With HISS, we obtain for nitrogen on the oxygen site near the interface of a-Al$_2$O$_3$ on a-InGaZnO$_4$ (interface 2, depth 1.8 Å into a-InGaZnO$_4$, CN(In) = 2, CN(Zn) = 2) (remark: one site in one model; a metastable level in HSE06; the glass itself may hold the carrier; includes a wider rearrangement of the stack; not converged with the cell's size; an unsure charge correction; the same calculation in HSE06 missed its lab check) a transition level above valence band of amorphous InGaZnO4 (+4/+3) of 3.32 eV.
With harmonic transition-state theory on RPBE//rev-vdW-DF2, we obtain for the HCOOH* → CHOH* + O* step on iridium(111) carrying 2.5 preadsorbed N,N'-dimethylacetamidinate (Me-amd) ligands per nm² (1.61 nm² cell, Me-amd: N,N'-dimethylacetamidinate) a log10 of the forward rate constant in s⁻¹ (200 °C) of -7.7, a log10 of the forward rate constant in s⁻¹ (300 °C) of -4.5, a log10 of the forward rate constant in s⁻¹ (400 °C) of -2.3 and a log10 of the backward rate constant in s⁻¹ (300 °C, per site at unit coverages) of 5.3.